First-principles data

When a surface Hf atom (bonded to 6 O, and to S of the adsorbate; 1.8 Å below the adsorbate-free surface's top heavy atom) beside intact adsorbed BuSH on hydroxylated monoclinic HfO2(-111), with 2.3 terminal OH and 2.3 bridging OH per nm² (coverage 0.76 per nm²) is calculated with r2SCAN ΔSCF on r2SCAN+rVV10 geometries (remark: its lab check passed, but had no case like this; less sure for a transition metal in a compound), the core-level Hf 4f7/2 binding-energy shift (relative to the substrate's own line) is 0.07 eV, the initial-state part of the Hf 4f7/2 shift (relative to the substrate's own line) is 0.08 eV and the final-state (screening) part of the Hf 4f7/2 shift (relative to the substrate's own line) is -0.01 eV.